Computed values

We ran PET-OMat-S (machine-learned potential) on Cu2HgZrSe2Te2 [Fmm2] (ε_biax = +2% in the (100) plane, all other strains zero) and found that its E(ε) − E(0) is 7.373 meV per atom and its direction-averaged in-plane stress σip (positive for tension) is 2.022 GPa.